DFT results

| Crystal | Space group | System | Method | Remark | Result |
|---|---|---|---|---|---|
| HfO2 | Pca21 | B on Hf's site | r²SCAN with HSE06 band edges | - | emission width at 300 K (electron capture at charge 0) 0.69 eV |
| Li2CeP2 | P-3m1, #164 | (0001) surface plane, Li-terminated, with P beneath | r2SCAN meta-GGA | - | outer atoms move out from slab middle (Li) -0.11 Å |
| Ba4Sb2SiSe11 | Cmc21, #36 | (010) surface plane, Se-terminated, with Se beneath, from the bulk band edges | r²SCAN+rVV10 | - | electron affinity 3.70 eV |
| V2CAs | P63/mmc, #194 | (10-11) surface plane, V-terminated, with C beneath and, on the other side, As-terminated, with V and C beneath | r2SCAN meta-GGA | - | mean surface energy 1.79 J/m²; mean tensile surface stress averaged over directions 2.7 N/m |
| orthorhombic BTO | - | (100) surface plane, BaO-terminated, with TiO2 beneath, from the bulk band edges | r2SCAN meta-GGA | - | ionization potential 3.09 eV |
| Y2MgSi2 | P4/mbm, #127 | (110) surface plane, terminated by a half-occupied layer of Mg, with Y beneath | r2SCAN meta-GGA | - | outer atoms move out from slab middle (Mg) -0.10 Å |
| Ca2CoRhSn4 | Amm2, #38 | (100) surface plane, terminated by a half-occupied layer of Sn, with CaRh beneath | r2SCAN meta-GGA | - | work function 3.88 eV |
| La3YO6 | R-3, #148 | O vacancy hopping, ion charge: -2, path: the easiest | r²SCAN on a learned potential's paths | - | migration barrier 0.76 eV |
| hexagonal Mn3Ge | - | Mn vacancy hopping, path: the easiest | r²SCAN on a learned potential's paths | - | migration barrier 0.71 eV |
| silicon-I | - | Mn at an interstitial site complexed with a substitutional B dopant | HSE06 hybrid DFT | at or just beyond a band edge in HSE06 | transition level above valence band (0/-1) 1.24 eV; transition level below conduction band (0/-1) -0.10 eV |
| Nb1.75Ta0.25O5 | C2/c, #15 | random mixed crystal | r2SCAN meta-GGA | - | mixing energy 0.5 meV/atom; interaction parameter 0.015 eV per shared site; density 5.66 g/cm³; volume above Vegard's law 0.0 % |
| SrCaPdAl | R3m, #160 | - | r²SCAN+rVV10 | - | exfoliation energy 43.1 meV/Å²; exfoliation energy 175 meV/atom; exfoliation energy from a better stacking 43.6 meV/Å²; layer states at Fermi level 0.82 per eV per atom; layer step in vacuum level 0.24 eV |
| Fe0.25Mn0.75CoP | Pnma, #62 | random mixed crystal | r2SCAN meta-GGA | - | mean sizes of spin moments in atomic spheres (Mn) 3.13 μB; mean sizes of spin moments in atomic spheres (Fe) 2.46 μB; mean sizes of spin moments in atomic spheres (Co) 0.13 μB; mean sizes of spin moments in atomic spheres (P) 0.06 μB |
| La12YSn3 | P4/mmm, #123 | (001) surface plane, terminated by 2 La, with LaSn, 2 La and LaSn beneath and, on the other side, LaY-terminated, with 2 La beneath | r2SCAN meta-GGA | - | mean surface energy 0.78 J/m²; mean tensile surface stress averaged over directions 0.6 N/m |
| Cu2ScGaO4 | P-3m1, #164 | N substitutional on O, site 2d at 1/3 2/3 0.42 | r²SCAN with HSE06 band edges | further charges may be stable | transition level above valence band (0/-1) 0.59 eV; transition level below conduction band (0/-1) 1.93 eV |
| calcium pyroniobate | P21, #4 | (001) surface plane, CaO-terminated, with O beneath | r2SCAN meta-GGA | - | outer atoms move out from slab middle (Ca) -0.23 Å; outer atoms move out from slab middle (O) -0.16 Å |